{"compound": "CuVZn6", "space_group": "P4/mmm", "method": "r²SCAN", "D_calc [g/cm^3]": 7.849, "average nearest-neighbor distance [Å]": 2.605, "a [Å]": 3.949, "c lattice constant [Å]": 6.873, "⟨d⟩ from the V site to its 12 NNs [Å]": 2.693}
{"compound": "ClNaO2", "space_group": "C2/c", "system": "+0.5% uniaxial strain along [001]", "method": "AK13", "calculated minimum direct energy gap [eV]": 3.558}
{"compound": "BaCl3S3Sr2Tl3", "space_group": "Cm", "method": "r²SCAN", "a [Å]": 7.546, "b-axis lattice constant [Å]": 13.07, "c lattice constant [Å]": 8.263, "D_calc [g/cm^3]": 4.828, "average nearest-neighbor distance [Å]": 2.989, "interaxial angle β in the conventional cell [degrees]": 107.7}
{"compound": "Ga2HfZn", "space_group": "P4/mmm", "method": "AM05", "V/N [A^3/atom]": 16}
{"compound": "NiAs-type aluminium phosphide", "space_group": "P6_3/mmc", "system": "at 2 GPa", "method": "r²SCAN", "V/N [A^3/atom]": 16}
{"compound": "CNTaZr", "space_group": "R3m", "method": "HSE06", "calculated band gap E_g [eV]": 0.0}
{"compound": "ordered Sn0.25Ge0.75", "space_group": "P3m1", "system": "-3% uniaxial strain along [11-20], other dimensions held", "method": "r²SCAN", "near-Fermi-level density of states (DOS, window half-width ≈ 0.2 eV) [states/eV per atom]": 0.057, "elastic strain energy [meV per atom]": 9.605, "applied uniaxial stress (σ > 0 for tension) [GPa]": -3.832}
{"compound": "Si4GeSn3", "space_group": "Cm", "system": "-2% uniaxial strain along [100]", "method": "GGA-PBEsol", "V/N [A^3/atom]": 25}
{"compound": "Cd3LiO4Rb", "space_group": "Cm", "method": "mBJ", "calculated minimum direct energy gap [eV]": 2.360}
{"compound": "HfSe3", "space_group": "P21/m", "system": "-0.75% uniaxial strain along [010]", "method": "rVV10", "V/N [A^3/atom]": 24}
{"compound": "GeO6PbTe", "space_group": "P312", "method": "GGA-PBEsol", "average electron effective mass [m0]": 0.41}
{"compound": "Ag2FeS4V", "space_group": "Amm2", "system": "on the lattice of Ag2FeSnS4", "method": "r²SCAN", "magnetization M [μB per atom]": 0.2}
{"compound": "GeHf2SiTa2", "space_group": "P4mm", "method": "r²SCAN", "V/N [A^3/atom]": 18}
{"compound": "ScInSe2", "space_group": "P63/mmc", "system": "+2% biaxial strain in the (0001) plane, other dimensions held", "method": "HSE06", "softest optical mode frequency at q = 0 (negative if unstable) [1/cm]": 32.87}
{"compound": "B2 RhSc", "space_group": "Pm-3m", "expt.": "band gap = 0 eV (CsCl type, a metal, no gap)", "method": "GGA-PBEsol", "calculated band gap E_g [eV]": 0.0}
{"compound": "Ag2Al4CuIr", "space_group": "P3m1", "method": "GGA-PBEsol", "near-Fermi-level density of states (DOS, window half-width ≈ 0.2 eV) [states/eV per atom]": 0.234, "isotropic shear modulus μ (Hill approximation) [GPa]": 40.39, "VRH-averaged elastic modulus E [GPa]": 110.0, "elastic constant C11 [GPa]": 203.8, "elastic constant C12 [GPa]": 113.2, "elastic constant C13 [GPa]": 90.40}